DFT results

Calculations on a vacancy of Ga next to interstitial H in zinc-blende GaAs (F-43m) (charge 0, spin 1, about Cs symmetry, nucleus: As with 4 Ga at 2.45 to 2.48 Å, 4.08 Å from the atom with the most spin, mean of 2 alike) with HSE06 hybrid DFT (remark: the ground state is unsure; the isotropic part lacks core polarization; in a test radical the isotropic part was over 25% off the all-electron value) yield an isotropic ⁷⁵As hyperfine coupling a of 13.3 MHz and an axial ⁷⁵As hyperfine coupling b (A∥ = a + 2b) of 8.76 MHz.